We ran RPBE//r²SCAN+rVV10 on the reaction OH(surface) + HBr(g) → Br(surface) + H2O(g) on hydroxylated m-ZrO2(-111) [4.5 bridging OH nm⁻², 0.8 OH nm⁻² → Br] (1.33 nm² cell) (remark: not checked against measurements) and found that its mean reaction energy (from zero up to this coverage) is -0.62 eV.
When tetragonal P42/nmc HfO2 with Sc substituting 6.25% of the cation sites and charge-compensating vacancies on 1.56% of the O sites (stress-free, one quasi-random Hf30Sc2O63 cell) is calculated with DFT-r2SCAN (remark: not checked against measurements; the tetragonal cell is distorted, and is tetragonal only on average), the theoretical band gap (counting any defect levels) is 4.66 eV.
When a complex of a vacancy on the N sublattice and Si on the N site (VN–SiN) in β-Si3N4 (on the N site with 3 Si neighbours at a mean 1.73 Å and the N site with 3 Si neighbours at a mean 1.74 Å, net spin 1 μB at charge +3 and 0 μB at charge +2) is calculated with DFT-r2SCAN (remark: the pair isn't bound at some charges; one charge would lose its carrier to a band; from an extrapolated curve; such barriers missed their lab check, and real ones can be far lower), the Marcus capture barrier (hole capture at charge +2) is 0.40 eV.
We ran transition-state theory on HSE06-D3(BJ)//r²SCAN+rVV10 on the etch step (*Si)3SiBr + HBr(g) → (*Si)2SiBr2 + *SiH (HBr breaking the Si-Si back bond) on Si(111), with one Br on each top Si atom (1.15 nm² cell) (remark: r2SCAN+rVV10 missed its lab check on barriers; a lower path may exist) and found that its log10 of the rate of crossing the barrier in s⁻¹ (from the gas at 1 Torr, per free site, 25 °C) is -60.6, its log10 of the rate of crossing the barrier in s⁻¹ (from the gas at 1 Torr, per free site, 250 °C) is -33.8, its log10 of the rate of crossing the barrier in s⁻¹ (from the gas at 1 Torr, per free site, 600 °C) is -19.4, its log10 of the rate constant of crossing the barrier in s⁻¹ (from the adsorbed state, 25 °C) is -54.8 and its log10 of the rate constant of crossing the barrier in s⁻¹ (from the adsorbed state, 250 °C) is -26.7.
When the B–vacancy pair (VC–BC) in cubic diamond (C) (in the lowest form on its migration path) is calculated with DFT-r2SCAN (remark: this method missed its lab check), the lowest principal value of the elastic dipole (positive if it expands the crystal) (charge -1, Fermi level at the valence band top) is -8.1 eV, the middle principal value of the elastic dipole (positive if it expands the crystal) (charge -1, Fermi level at the valence band top) is 9.3 eV and the highest principal value of the elastic dipole (positive if it expands the crystal) (charge -1, Fermi level at the valence band top) is 9.3 eV.
When the gas-phase dissociative electron attachment e⁻ + SnH(NH2) → SnH⁻ + NH2 is calculated with r²SCAN-D4//ωB97X-D3(BJ) (remark: not checked against measurements), the thermochemical threshold energy at 0 K is 1.76 eV.
We ran DFT-r2SCAN on interstitial F in a non-crystalline In-Ga-Zn mixed oxide (In:Ga:Zn = 2:3:1 by moles of metal) (charge -1, as a fluoride ion, with F bonded to Ga at 1.91 Å, Zn at 2.02 Å, Zn at 2.05 Å) (remark: a learned potential made the glass) and found that its highest harmonic wavenumber of the defect's atoms, with the host held is 478 cm-1 and its Bader charge of that F is -0.80 e.
We ran r²SCAN-D4//ωB97X-D3(BJ) on As–Br bond cleavage on electron attachment to gas-phase AsBr giving Br⁻ and neutral As (remark: not checked against measurements) and found that its thermochemical threshold energy at 0 K is -0.51 eV.